DFT results

Q: What does r2SCAN meta-GGA give for a Si-on-P substitution in CoPSe (Pca2_1, no. 29) (1 out of 8)?
A: The length of lattice vector a is 5.588 Å, the length of lattice vector b is 5.624 Å, the lattice constant c is 5.576 Å, the average nearest-neighbor distance at the 4-coordinate dopant site is 2.314 Å and the relative change in volume per atom is 0.553 %.

Q: What does r2SCAN meta-GGA give for a Ga-on-Al substitution in L21 ScPd2Al (1 out of 8)?
A: The length of lattice vector a is 6.342 Å, the average nearest-neighbor distance at the 8-coordinate dopant site is 2.776 Å and the relative change in volume per atom is -0.019 %.

Task: estimate the r2SCAN meta-GGA result for a Mo-on-Cu substitution (2-fold site) in paramelaconite (Cu4O3) (1 out of 16).
Answer: length of lattice vector a 5.841 Å, lattice constant c 9.929 Å, average nearest-neighbor distance at the 2-coordinate dopant site 1.969 Å and relative change in volume per atom 2.165 %

Q: What does r2SCAN meta-GGA give for a Hg-on-Al substitution (site 2 of 2) in defect chalcopyrite ZnAl2Te4 (1 out of 10)?
A: The length of lattice vector a is 6.025 Å, the lattice constant c is 12.01 Å, the average nearest-neighbor distance at the 4-coordinate dopant site is 2.817 Å and the relative change in volume per atom is 0.293 %.

Q: What does r2SCAN meta-GGA give for tetragonal Sr2CoOsO6?
A: The length of lattice vector a is 5.496 Å and the lattice constant c is 8.022 Å.
As measured, Sr2CoOsO6 (I4/m) has a = 5.548, c = 7.956 Å (double perovskite).

Task: estimate the r2SCAN meta-GGA result for In3AlAsSb3 (Amm2, no. 38).
Answer: length of lattice vector a 4.486 Å, length of lattice vector b 8.987 Å and lattice constant c 12.69 Å

Task: estimate the DFT (PBEsol) result for Al2BPAs2 (P3m1, no. 156).
Answer: length of lattice vector a 3.737 Å, lattice constant c 9.401 Å, density ρ 3.587 g cm⁻³, average nearest-neighbor distance ⟨dNN⟩ 2.246 Å and separation of the closest pair of atoms 2.068 Å

Q: What does r2SCAN meta-GGA give for a Zr-on-Ti substitution in HfGa2-type TiAl2 (1 out of 8)?
A: The length of lattice vector a is 3.973 Å, the lattice constant c is 24.33 Å, the average nearest-neighbor distance at the 12-coordinate dopant site is 2.871 Å and the relative change in volume per atom is 1.894 %.

Q: What does r2SCAN meta-GGA give for Nb2C (P-3m1, no. 164)?
A: The length of lattice vector a is 3.132 Å, the lattice constant c is 4.981 Å, the density ρ is 7.761 g cm⁻³, the average nearest-neighbor distance ⟨dNN⟩ is 2.197 Å and the separation of the closest pair of atoms is 2.197 Å.
As measured, it has a = 3.128, c = 4.974 Å (Mo2C type, pseudohexagonal) and a density of 7.85 g/cm³ (Mo2C type, x-ray).

Task: estimate the DFT (PBEsol) result for SrMnZrN3 (P21/m).
Answer: length of lattice vector a 7.175 Å, length of lattice vector b 3.302 Å, lattice constant c 7.498 Å, density ρ 5.313 g cm⁻³, average nearest-neighbor distance ⟨dNN⟩ 2.049 Å and conventional-cell β 104.0 deg

Q: What does r2SCAN meta-GGA give for K substituting for Ba in Ba2NiO4 (I4/mmm) (10% K)?
A: The length of lattice vector a is 3.948 Å, the lattice constant c is 13.01 Å, the average nearest-neighbor distance at the 9-coordinate dopant site is 2.795 Å and the relative change in volume per atom is -0.116 %.

Task: estimate the r2SCAN meta-GGA result for Co4Ga3Sn (R-3m, no. 166).
Answer: length of lattice vector a 4.122 Å and lattice constant c 20.45 Å

Q: What does r2SCAN meta-GGA give for MoRhCo2 (P3m1, no. 156)?
A: The length of lattice vector a is 2.669 Å, the lattice constant c is 8.403 Å, the density ρ is 10.15 g cm⁻³, the average nearest-neighbor distance ⟨dNN⟩ is 2.531 Å and the separation of the closest pair of atoms is 2.409 Å.

Task: estimate the r2SCAN meta-GGA result for a S-on-O substitution (site 4 of 6) in In2CrMnO6 (P1, no. 1) (1 out of 18).
Answer: length of lattice vector a 5.257 Å, length of lattice vector b 5.392 Å, lattice constant c 5.520 Å, average nearest-neighbor distance at the 4-coordinate dopant site 2.362 Å and relative change in volume per atom 3.660 %

Task: estimate the r2SCAN meta-GGA result for a Mg-on-Au substitution in Ni2AuSn4 (R-3m, no. 166) (1 out of 4).
Answer: length of lattice vector a 4.249 Å, lattice constant c 26.71 Å, average nearest-neighbor distance at the 8-coordinate dopant site 2.872 Å and relative change in volume per atom 0.934 %

Task: estimate the r2SCAN+D3(BJ) result for Se substituting for S in 1T-NbS2 (P-3m1) (2.78% Se).
Answer: length of lattice vector a 3.375 Å, lattice constant c 5.892 Å, average nearest-neighbor distance at the 3-coordinate dopant site 2.644 Å and relative change in volume per atom 0.652 %